First-principles data

Compound	Case	Functional	Remark	ω_harm [cm^-1]
amorphous SiO₂ surface carrying 4.1 × 10¹⁴ OH/cm²	band of the torsion of OH bonded to Si (mixed with the bend of OH bonded to Si; the higher in wavenumber of 2 such; one mode per cell) at the reacting site after the step O-SiHCl2* + H2O → O-SiHCl(OH)* + HCl (earlier: SiHCl3 binds at O-H and loses Cl as HCl), 1.5 nm² cell	r2SCAN+rVV10	such values missed their lab check in r2SCAN+rVV10; one small patch, and a learned potential made the glass; the product may have lower forms	810